DFT results

With LDA, we obtain for a sulfur atom occupying a phosphorus lattice site (next to 3 Al and 1 In) in InAl3PAs3 in P3m1 (1 of 6 replaced) (remark: doubtful: it includes the strain energy of another functional's geometry) a ΔE_sub of 0.21 eV.
Calculations on VRuCoGa in F-43m with r²SCAN yield a density of states within about 0.2 eV of the Fermi energy of 0.580 states/eV per atom, a mean Fermi velocity ⟨vF⟩ of 2.459 10⁵ m/s, a spin polarization P close to the Fermi level of 91.65 % and a highest spin moment of any atom of 1.150 μB.
Calculations on the (110) surface of Mg3La4Ge in P4/mmm (8.3 Å film) with r²SCAN yield a specific surface energy of 0.81 J/m².
With HSE, we obtain for the Au2In (101) surface in I4/mcm (11.4 Å slab) (remark: doubtful: it includes the strain energy of another functional's geometry) a specific surface energy of 0.74 J/m².